First-principles data

crystal	space group	system	theory	remark	result
gaseous ZrCpI3	-	-	PBE0-D3(BJ)	-	shortest Zr–C bond distance between the central atom and a ligand 2.477 Å; upper end of the range of central Zr to ligand C distances 2.486 Å; central-atom-to-ligand Zr-I distance 2.724 Å; intrinsic atomic orbital charge on the central Zr 0.97 e; q(Zr) of the central atom from Bader analysis 2.01 e
α-Al2O3	R-3c	(Cl_O + O_i) complex, defect charge of -1	r2SCAN	such values missed their lab check	initial-state chemical shift of the oxygen 1s binding energy for one atom 4.3 Å from the centre of the defect, referenced to the perfect lattice -0.89 eV; initial-state chemical shift of the oxygen 1s binding energy for one atom 6.2 Å from the centre of the defect, referenced to the perfect lattice -0.85 eV; initial-state chemical shift of the oxygen 1s binding energy for one atom 6.4 Å from the centre of the defect, referenced to the perfect lattice -0.80 eV
amorphous indium gallium zinc oxide with an atomic ratio of In:Ga:Zn = 1:3:6	-	O atom (bonded to 2 Ga and 1 Zn; 3.44 Å from the defect) at an O vacancy holding one H (charge -1; as H on metal; the missing O was bonded to 1 In and 2 Zn; nearest metals Zn at 1.8 Å, In at 2.1 Å, Zn at 2.8 Å, Zn at 2.8 Å and Zn at 3.0 Å)	r2SCAN	not checked against measurements; a learned potential made the glass; it may ionize in a larger cell; metals trap two of the electrons, and in HSE06 such forms are almost never as stable as charge +1; without the cell's charged background, about 0.2 eV higher per unit of positive charge; with the core hole its sign may differ	O 1s binding energy shift without final-state effects, relative to the O average in the defect-free film -0.02 eV; initial-state chemical shift of the O 1s XPS binding energy from the same atom's defect-free value -0.19 eV
uncovered (0001) face of ruthenium	-	surface Ru atom (bonded to H and 9 Ru; level with the adsorbate-free surface's top heavy atom) beside the adsorbed product of the step SiMe3(NMe2) → SiMe3* + NMe2*, adsorbed at a surface density of 0.99 × 10¹⁴ per cm²	r2SCAN on r2SCAN+rVV10 geometries	the product may have lower forms	ground-state Bader charge of Ru 0.00 e; Bader charge on Ru in the core-hole state, including the charge of the hole -0.27 e
silicon (100) surface, initially bare with p(2×2) buckled dimers, after adsorption of 5.1 × 10¹⁴ HF molecules/cm²	-	reaction HF(g) → HF(surface, split or whole), 1.18 nm² surface cell	r2SCAN+rVV10	this method missed its lab check on metals; a rebuilt layer, which a real surface needn't reach	mean energy of reaction for building up this coverage from zero -2.70 eV; mean energy change of the reaction on going from 3.4 nm⁻² to this coverage -1.77 eV
Ir(111) (fcc)/RhAl(110) (CsCl-type) contact	-	listed bottom to top, 15:8 surface-cell match, strain ≤ 1.6%, close-packed rows parallel	LAK + Landauer transport	the same calculation in r2SCAN missed its lab check on sharp joins of pure metals; an idealized interface	specific resistance (resistance × area) 2.55 fΩ m²; average probability that an electron coming from the lower Ir is reflected 86.5 %; mean electron reflection probability for incidence from the upper RhAl 39.5 %; area-normalised Landauer conductance, G/A 0.2469 ×10¹⁵ S/m²
Se diffusion within the Σ5 symmetric tilt grain boundary with (310) boundary plane and [001] tilt axis in fcc Ag	-	-	r2SCAN	this method missed its lab check	migration barrier of the Se_Ag–V_Ag complex in the [001] direction 0.45 eV; migration barrier of the Se_Ag–V_Ag complex in the [1-30] direction 0.74 eV; barrier to selenium migration by an interstitial or interstitialcy mechanism along [1-30] 0.59 eV
dried a-SiO2 slab with a free OH coverage of 1.4 nm⁻² and strained Si exposed at the surface	-	N atom (bonded to 2 C and Si, and to Si of the surface) of intact adsorbed SiMe3(NEt2), adsorbed at a surface density of 0.69 × 10¹⁴ per cm²	r2SCAN+rVV10	one small patch, and a learned potential made the glass; the surface is metastable, as it has a lower form	r(N-C) 1.52 Å; r(N-Si) 1.87 Å; length of the N-Si bond to the substrate 2.00 Å; height along the surface normal, measured from the adsorbate-free slab's topmost heavy atom 0.5 Å